* one Co interstitial in phosphorus-doped silica glass with one P per eight Si, charge +2, Fermi level at mid-gap, mean over cells' lowest sites: HSE06 on r2SCAN geometries (remark: not checked against measurements; the glass is a bond-switching model) solution energy relative to a free Co atom -1.87 eV
* Al3Ru2 [I4/mmm, No. 139], Pd substitutional on Ru (Pd_Ru): PBEsol on r2SCAN geometries (remark: not checked against measurements) Pd impurity formation energy, referenced to bulk Pd and bulk Ru -0.50 eV
* NbN [P-6m2, No. 187], Au substitutional on Nb (Au_Nb), rich limits set by the pure elements or spontaneous vacancies, ignoring other compounds: PBEsol on r2SCAN geometries (remark: not checked against measurements) solution energy of Au under Nb-rich conditions, relative to bulk Au 5.38 eV, solution energy of Au under N-rich conditions, relative to bulk Au 2.71 eV
* Ni3Si [Pm-3m, No. 221], sulfur trapped by the nickel vacancy, S next to 11 Ni and 1 Si, one Si atom moved from its own site to a site of Ni, including the vacancy's formation, S taken from S2 gas, removed Ni referred to the pure element: PBEsol on rescaled r2SCAN geometries (remark: not checked against measurements) solution energy E_sol excluding zero-point energy 1.20 eV, dissolution energy with r2SCAN zero-point correction 1.22 eV
* TiAl3 [I4/mmm], K on Ti's site: PBEsol on r2SCAN geometries (remark: not checked against measurements) K impurity formation energy, referenced to bulk K and bulk Ti 5.02 eV
* interstitial La impurity in hydrogenated silicon carbonitride dielectric (amorphous SiCN:H, [H] = 21 at.%), charge +3, Fermi level at mid-gap, mean over cells' lowest sites: DD-PBE0 on r2SCAN geometries (remark: not checked against measurements; the glass is a bond-switching model; the guest binds to a flaw of the glass in some cells; the glass settled further in some cells) solution energy relative to a free La atom -4.73 eV
* amorphous GeO2, one NH3 molecule, at one cell's lowest site, centred 2.58 Å from the nearest atom of the undisturbed glass, closest contact N to Ge 2.02 Å: r2SCAN+rVV10 (remark: not checked against measurements; a learned potential made the glass) binding energy of the dissolved species in the host (free gas as zero, negative if bound) -1.91 eV, zero-point energy (ZPE) contribution to the energy of solution 0.15 eV
* AlNi [Pm-3m, No. 221], helium trapped by the aluminum vacancy, He next to 7 Al and 7 Ni, one Ni atom moved from its own site to a site of Al, including the vacancy's formation, He taken from He gas, removed Al referred to the pure element: PBEsol on rescaled r2SCAN geometries (remark: not checked against measurements) solution energy E_sol excluding zero-point energy 3.98 eV, dissolution energy with r2SCAN zero-point correction 4.07 eV
* Nb2N [P-31m, No. 162], Mn substitutional on Nb (Mn_Nb): optB86b-vdW on r2SCAN geometries (remark: not checked against measurements) Mn impurity formation energy, referenced to bulk Mn and bulk Nb 1.68 eV
* HfC [Fm-3m, No. 225], In substitutional on Hf (In_Hf), rich limits set by the pure elements or spontaneous vacancies, ignoring other compounds: RPBE on r2SCAN geometries (remark: not checked against measurements) solution energy of In under Hf-rich conditions, relative to bulk In 5.35 eV, solution energy of In under C-rich conditions, relative to bulk In 4.23 eV
* RuSi [Pm-3m, No. 221], interstitial Ni (Ni_i): RPBE on r2SCAN geometries (remark: not checked against measurements) solution energy of Ni relative to bulk Ni 5.26 eV
* Ta4N5 [I4/m, No. 87], In substitutional on N (In_N), the lowest of the inequivalent sites, rich limits set by the pure elements or spontaneous vacancies, ignoring other compounds: optB86b-vdW on r2SCAN geometries (remark: not checked against measurements) solution energy of In under Ta-rich conditions, relative to bulk In 3.90 eV, solution energy of In under N-rich conditions, relative to bulk In 5.95 eV
* interstitial Rh impurity in hydrogenated silicon carbonitride dielectric (amorphous SiCN:H, [H] = 21 at.%), charge 0, mean over cells' lowest sites: PBEsol on r2SCAN geometries (remark: not checked against measurements; the glass is a bond-switching model; the guest binds to a flaw of the glass in some cells; the glass settled further in some cells) solution energy relative to bulk Rh 0.53 eV, solution energy relative to a free Rh atom -6.14 eV
* Na atom inserted into amorphous Mo2C, relaxed from the largest voids, mean over sites: DFT-r2SCAN (remark: not checked against measurements; a learned potential made the glass) solution energy relative to bulk Na 2.77 eV
* amorphous La2Si2O7, one Kr atom, at one cell's lowest site, centred 1.35 Å from the nearest atom of the undisturbed glass, closest contact Kr to O 3.02 Å: r2SCAN+rVV10 (remark: not checked against measurements; a learned potential made the glass; bonds of the glass change; counted from a lower form of the glass) binding energy of the dissolved species in the host (free gas as zero, negative if bound) 0.33 eV, zero-point energy (ZPE) contribution to the energy of solution 0.02 eV
* Ti2CN [I41/amd, No. 141], interstitial Cl (Cl_i), most stable site, Cl taken from Cl2 gas: RPBE on rescaled r2SCAN geometries (remark: not checked against measurements; the lowest interstitial has a host atom off its site, which may take a high barrier to reach; in the undisturbed crystal it would dissolve less, bind to vacancies much more strongly and perhaps move faster; the small cell strains the interstitial, raising its energy) solution energy E_sol excluding zero-point energy 6.42 eV, dissolution energy with r2SCAN zero-point correction 6.46 eV
* IrO2 [P42/mnm, No. 136], Na substitutional on Ir (Na_Ir): optB86b-vdW on r2SCAN geometries (remark: not checked against measurements) Na impurity formation energy, referenced to bulk Na and bulk Ir -0.30 eV
* Co atom inserted into amorphous Sc2O3, charge +2, Fermi level at mid-gap, mean over cells' lowest sites: HSE06 on r2SCAN geometries (remark: not checked against measurements; a learned potential made the glass) solution energy relative to a free Co atom -3.45 eV
* OsAl [Pm-3m], Mn on Al's site: optB86b-vdW on r2SCAN geometries (remark: not checked against measurements) Mn impurity formation energy, referenced to bulk Mn and bulk Al 0.60 eV
* Ga2O3 in non-crystalline form, one Kr atom, at one cell's lowest site, centred 1.38 Å from the nearest atom of the undisturbed glass, closest contact Kr to O 2.78 Å: PBE0-D3(BJ) on r2SCAN+rVV10 geometries (remark: not checked against measurements; a learned potential made the glass; bonds of the glass change) binding energy of the dissolved species in the host (free gas as zero, negative if bound) 1.36 eV
* MgAl2O4 in non-crystalline form, one He atom, at one cell's lowest site, centred 2.67 Å from the nearest atom of the undisturbed glass, closest contact He to O 2.69 Å: PBE0-D3(BJ) on r2SCAN+rVV10 geometries (remark: not checked against measurements; a learned potential made the glass) binding energy of the dissolved species in the host (free gas as zero, negative if bound) 0.03 eV
* TiSi [Pnma, No. 62], argon trapped by the silicon vacancy, Ar next to 5 Ti and 2 Si, including the vacancy's formation, Ar taken from Ar gas, removed Si referred to the pure element: DFT-r2SCAN (remark: not checked against measurements) solution energy E_sol excluding zero-point energy 7.24 eV, solution energy E_sol including zero-point energy 7.28 eV
* Ta4N3 [I4/mmm], interstitial Re, vacancy-ordered rock-salt structure: RPBE on r2SCAN geometries (remark: not checked against measurements) solution energy of Re relative to bulk Re 7.87 eV
* Os [P63/mmc], Nb on Os's site: DFT-r2SCAN (remark: not checked against measurements) solution energy of Nb relative to bulk Nb -0.58 eV